Calculated properties

unsupported (-201) nanosheet of 6 cation layers taken from the θ polymorph of Al<sub>2</sub>O<sub>3</sub> (C2/m), indexed on a 11.8 × 2.9 × 5.6 Å cell, 2×1 cell, with 4 H2O taken up on each face per 41 Å² cell; r2SCAN+rVV10 (remark: not checked against measurements); surface stress along the cell's 5.81 Å edge (positive if tensile) 0.31 N/m; surface stress perpendicular to the cell's 5.81 Å edge (positive if tensile) 0.44 N/m; magnitude of the shear surface stress along the cell's 5.81 Å edge 0.02 N/m